Computed values

Task: estimate the r2SCAN+rVV10 result for Zn2GeTe4 (I-4, no. 82).
Answer: magnetic moment 0.00 μB per atom

Task: estimate the revTPSS result for LaRu3B2 (P6/mmm).
Answer: density 9.60 g/cm³ and states at Fermi level 0.62 per eV per atom

Q: What does Eliashberg theory (on r2SCAN's linear response, with PBEsol's spin-orbit correction) give for D8m pentatungsten trisilicide (spin-orbit: if heavy)?
A: The superconducting temperature by isotropic Eliashberg theory is 2.7 K, the superconducting temperature by anisotropic Eliashberg theory in r2SCAN, with any correction for spin-orbit coupling is 2.7 K, the electron-phonon coupling λ is 0.59, the logarithmic mean energy of the phonons that couple in r2SCAN, with any correction for spin-orbit coupling is 16.4 meV, the Sommerfeld coefficient γ in r2SCAN, with any correction for spin-orbit coupling is 13.35 mJ/(mol K²) and the London penetration depth without defects in r2SCAN, with any correction for spin-orbit coupling is 76 nm.
In experiments on W5Si3 (I4/mcm), the superconducting temperature is 2.84 K.

Q: What does Boltzmann equation in PET-OMat, on a structure that the potential relaxed and DFT didn't give for MoURb2Sb2O12 (Pmc21, no. 26) (temperature: 300)?
A: The share of the lattice thermal conductivity that is tunnelling between modes at 300 K by the Boltzmann equation in a learned potential is 35.00 %, the share of the heat-carrying phonons' scattering that is by four-phonon collisions at 300 K by the Boltzmann equation in a learned potential is 9.0 %, the free path beyond which half of the heat is carried at 300 K by the Boltzmann equation in a learned potential is 2.4 nm, the lattice thermal conductivity along a at 300 K by the Boltzmann equation in a learned potential is 1.41 W/(m K), the lattice thermal conductivity along b at 300 K by the Boltzmann equation in a learned potential is 1.03 W/(m K) and the lattice thermal conductivity along c at 300 K by the Boltzmann equation in a learned potential is 1.05 W/(m K).